Calculated properties

Q: What does PBE0-D3(BJ)/SMD//B3LYP-D4 give for Si nitride Si-N bond cleavage by HF + H3O⁺ (Si(NH2)F2-NHSiH3 cluster, water as solvent) (3 further explicit waters, etchant at 1 mol/L, its parts already together, associative path) (remark: this method missed its lab check; the change with temperature is unreliable; probably overstates the barrier, as another protonated group would leave first; ωB97M-V's Si-N barriers are far below those from measured etch rates)?
A: The log10 of the Eyring rate per bond in s⁻¹ (80 °C, 1 mol/L of preassociated etchant) is 5.8.

Q: What does scalar-relativistic r²SCAN give for an isolated pair of neutral Cr and Mn atoms (lowest electronic state found, positive if the Mn end is positive)?
A: The dipole moment (0.5 Å apart) is -0.05 D, the dipole moment (0.6 Å apart) is -0.30 D, the dipole moment (0.7 Å apart) is -0.57 D, the dipole moment (0.8 Å apart) is -0.66 D, the dipole moment (0.9 Å apart) is -0.66 D and the dipole moment (1 Å apart) is -0.62 D.

Task: estimate the ωB97M-V/SMD//B3LYP-D4 with no outer waters result for aqueous [Fe(C2H6O7P2)(OH)(H2O)3] (octahedral, sextet, ligand bound by 2 phosphoryl O, protonated at alcohol O and phosphoryl O ×2; ligand, in any protonation state: 1-hydroxyethane-1,1-diphosphonate).
Answer: intrinsic atomic orbital charge on Fe 1.89 e, intrinsic atomic orbital charge on the 1-hydroxyethane-1,1-diphosphonate ligand -1.52 e, intrinsic atomic orbital charge on the hydroxide ligand -0.60 e, mean intrinsic atomic orbital charge per water ligand 0.07 e, intrinsic atomic orbital charge on the most positive H 0.441 e and spin population on Fe 4.30

Task: estimate the ωB97M-V//ωB97X-D3(BJ) result for the gas-phase dissociative electron attachment e⁻ + PHMe2 → PMe2 + H⁻ (remark: not checked against measurements).
Answer: thermochemical threshold energy at 0 K 2.63 eV

Q: What does harmonic transition-state theory on RPBE//rev-vdW-DF2 give for the reaction Al(CH3)3* → Al(CH3)2* + CH3* on Al-terminated θ-CuAl2(001) precovered with 15.7 Al per nm² (1.46 nm² cell) (remark: the surface itself rearranges)?
A: The log10 of the backward rate constant in s⁻¹ (300 °C, per site at unit coverages) is 6.0 and the log10 of the reaction probability per collision from the gas (300 °C) is -4.9.

Q: What does rev-vdW-DF2 give for an ordered monolayer of the phosphonic acid C8H19O3P (R-PO(OH)2 → RPO3* + H2, R = octyl) on clean molybdenum (110) surface (4.09 molecules per nm², 2 per cell) (remark: this kind of calculation missed its lab check; such tilts were far too large)?
A: The mean tilt of the tails from the surface normal is 43 degrees.

Task: estimate the LAK on r²SCAN geometries result for an O atom (bonded to 1 Ga and 3 Zn at 1.86 to 2.09 Å) in non-crystalline In–Ga–Zn oxide with [In]:[Ga]:[Zn] = 5:1:6 (defect-free, quenched sample 1) (remark: such values missed their lab check; a learned potential made the glass).
Answer: quadrupole coupling C_Q of ¹⁷O -2.31 MHz

Q: What does LDA on r²SCAN+rVV10 geometries give for a parallel-plate capacitor of wurtzite-type AlN(0001) with both W(110) plates grounded (12 cation planes thick, bcc W strained to fit the film, abrupt single-domain model) (remark: the same calculation in r2SCAN+rVV10 missed its lab check; includes any change in the interface's bonding)?
A: The change in the electron barrier on polarization switching (pointing away from the electrode minus toward it) is -0.80 eV.

Q: What does DLPNO-CCSD(T)/CBS//B3LYP-D4 plus ωB97M-V/SMD solvation give for the aqueous cleavage of the B-O bond of B(OH)2-OSi(OH)3 (a cluster model of borosilicate glass) by HF with H3O⁺ (3 further explicit waters, etchant at 1 mol/L, its parts already together, an alternative to the lowest path found, associative path) (remark: this method missed its lab check)?
A: The Gibbs energy barrier at 25 °C (largest rise from the reactants or any minimum reached first) is 54.0 kJ/mol.

Task: estimate the r²SCAN-D4//ωB97X-D3(BJ) result for dissociative electron attachment to gas-phase SnCl2 yielding Cl⁻ and SnCl (remark: not checked against measurements).
Answer: thermochemical threshold energy at 0 K 0.40 eV

Task: estimate the r²SCAN-D4//ωB97X-D3(BJ) result for gaseous MnBr(CO) (name: bromo(carbonyl)manganese) (remark: not checked against measurements).
Answer: vertical ionization energy 7.75 eV, adiabatic ionization energy 7.43 eV and vertical electron affinity 1.19 eV

Q: What does r²SCAN-D4/SMD//B3LYP-D4 with 12 explicit outer waters give for [Zn(H2O)6]²⁺ + C3H3N2⁻ = [Zn(C3H4N2)(OH)(H2O)3]⁺ + 2 H2O (aqueous) (ligand, in any protonation state: pyrazole) (remark: the same calculation in ωB97M-V/SMD missed its lab check; the method's mean absolute error on like measurements is 1.9 log units)?
A: The log10 of the binding constant at 25 °C is 8.8.

Q: What does ωB97M-V//ωB97X-D3(BJ) give for I atom elimination from HfCl3I upon gas-phase electron capture to leave the HfCl3⁻ anion (remark: not checked against measurements)?
A: The thermochemical threshold energy at 0 K is 2.26 eV.

Task: estimate the HSE06 ΔSCF on r²SCAN+rVV10 geometries result for a C atom (in C4H10Ga; bonded to 3 H and C; one of 2 alike) of reacted GaEt3 (split into C4H10FGa (with F from the slab, with no bond to the surface) and C2H5 (on Si)) on (2×1)-reconstructed Si(100) surface with each dimer atom capped by one F (coverage 0.85 per nm²) (remark: not checked against measurements; other products may be lower).
Answer: core-level C 1s binding-energy shift (relative to C bonded to 3 H and C in gaseous GaEt3) 0.24 eV

Q: What does r²SCAN-D4//ωB97X-D3(BJ) give for the gas-phase dissociative electron attachment e⁻ + BBr3(SMe2) → BBr2(SMe2)⁻ (as loosely held pieces) + Br (remark: not checked against measurements; a ground state's spin is unsure)?
A: The thermochemical threshold energy at 0 K is 3.25 eV.

Task: estimate the r2SCAN meta-GGA result for an O atom (bonded to 1 Ga and 3 Zn; 3.49 Å from the defect) at interstitial H (charge +1; as a hydroxyl; nearest metals Ga at 2.4 Å, Ga at 2.5 Å, Ga at 2.5 Å, Zn at 2.6 Å and Zn at 2.7 Å) in amorphous oxide of Ga and Zn in the atomic ratio 1:1 (remark: such values missed their lab check; a learned potential made the glass).
Answer: quadrupole coupling C_Q of ¹⁷O 2.57 MHz and field-gradient asymmetry η 0.13

Task: estimate the B2GP-PLYP-D3(BJ)//ωB97X-D3(BJ) result for electron-attachment-induced dissociation of gaseous YH into H⁻ and a neutral yttrium atom (remark: not checked against measurements; an atom's spin-orbit lowering may be too small).
Answer: thermochemical threshold energy at 0 K 2.23 eV

Q: What does PBEsol ΔSCF on r²SCAN+rVV10 geometries give for a C atom (bonded to 3 H and Al, and to Ni of the surface; C-Al 2.08 Å, C-surface Ni 2.20 Å) of intact adsorbed AlMe3 on clean NiSi(010) slab (Miller indices referred to the Pnma cell with b shortest) (coverage 0.89 per nm²) (remark: not checked against measurements; the thin slab distorts; the surface is metastable, as it has a lower form; at best metastable, as a reacted form is lower)?
A: The core-level C 1s binding-energy shift (relative to C bonded to 3 H and Al in gaseous AlMe3, after adding the adsorbate-free surface's work function) is -1.14 eV.

Task: estimate the r²SCAN+rVV10 result for the reaction O-H* + SiMe3(NMe2) → O-SiMe3* + HNMe2 (first ligand exchange) on α-cristobalite SiO2(101) with 4.9 single silanols per nm² (1.63 nm² cell).
Answer: length of the new Si-O bond in the product 1.66 Å

Q: What does PBEsol on HSE06 geometries give for Ga-site Zn in monoclinic Ga2O3 (charge +1, spin 1, on the Ga site with 4 O at a mean 1.84 Å, about Cs symmetry, nucleus: Zn with 4 O at 1.85 to 2.01 Å, part of the defect, 2.01 Å from the atom with the most spin)?
A: The quadrupole coupling eQVzz/h of ⁶⁷Zn is -25.8 MHz and the net spin on the atom (in its Voronoi cell) is 0.028 electrons.

Task: estimate the harmonic transition-state theory on r²SCAN+rVV10//rev-vdW-DF2 result for the dissociation of adsorbed CH2C(O)O into adsorbed CH2CO and O on Pt(111) (remark: the same calculation in rev-vdW-DF2 missed its lab check on barriers).
Answer: log10 of the forward rate constant in s⁻¹ (200 °C) 2.4, log10 of the forward rate constant in s⁻¹ (300 °C) 4.4, log10 of the forward rate constant in s⁻¹ (400 °C) 5.7 and log10 of the backward rate constant in s⁻¹ (300 °C, per site at unit coverages) 4.4

Q: What does a mean-field microkinetic model on optB88-vdW//rev-vdW-DF2 (worse than guessing on published processes) give for thermal ALD of TiSi on Si-terminated TiSi(210) (axes b < c < a) from TiCl4, then SiCl4, then H2 (doses: 10 Pa for 2 s then 100 Pa for 10 s then 100 Pa for 10 s, with 5 s purges) (remark: this model missed its lab check; etching; that may be false, as this functional puts deposition too far uphill; the amount may depend on the film's assumed reach)?
A: The net Si growth per cycle (400 °C) is -1.8 atoms/nm² and the net Ti growth per cycle (400 °C) is -1.8 atoms/nm².

Q: What does ωB97M-V//ωB97X-D3(BJ) give for the gas-phase electron-impact dissociative ionization e + Ru(CO)(PF3) → Ru(CO)⁺ + PF3 + 2e (remark: not checked against measurements; unsure, as CCSD(T) disagrees; a ground state's spin is unsure)?
A: The thermochemical threshold energy at 0 K is 8.90 eV.

Task: estimate the a collision-limit estimate on CCSD(T)//PBE0-D3(BJ) result for the gas-phase reaction MgCp(vinyl) → MgCp + vinyl (remark: not checked against measurements).
Answer: log10 of an upper bound on the high-pressure rate constant in s⁻¹ (200 °C) -15.8, log10 of an upper bound on the high-pressure rate constant in s⁻¹ (300 °C) -10.0 and log10 of an upper bound on the high-pressure rate constant in s⁻¹ (400 °C) -5.8